According to PBEsol, substitutional P on the Te site (P_Te) (site 6 of 6) in triclinic Cd₃Hg₂ZnTe₆ (space group P1, No. 1) (site fraction 1/18) (remark: doubtful) has a substitution energy of 1.16 eV.
At the HSE06 level, substitutional Bi on the Hg site (Bi_Hg) in trigonal Mg₃Cd₂HgTe₆ (space group P3m1, No. 156) (site fraction 1/4) shows a theoretical widest gap in the density of states around E_F of 1.095 eV and a theoretical energy of the lowest unoccupied state relative to the highest occupied state of 0.000 eV.
According to r2SCAN, substitutional Nb on the Ta site (Nb_Ta) in tetragonal Ba₃Ta₂O₇ (space group I4/mmm, No. 139) (doped with 12.5% niobium) has a unit-cell parameter a of 4.083 Å, a length of lattice vector c of 21.69 Å, a mean dopant–neighbour distance over the 6 closest atoms of 2.086 Å and a ΔV_atom/V_atom of 0.173 %.
According to PBEsol, Bi substituting for Sb in Ti6InSb2 (space group P-62m) (25% Bi) has an average DOS within approximately ±0.4 eV of the Fermi level of 0.820 states/eV per atom.